Simulation summary

Compound; Space group; Method; Remark; ΔH_mix relative to YTaO4 (P2/c) and LaTaO4 (P2/c) [meV per atom]
LaYTa2O8; No. 3; DFT-PBEsol; doubtful: it includes the strain energy of another functional's geometry; 13.93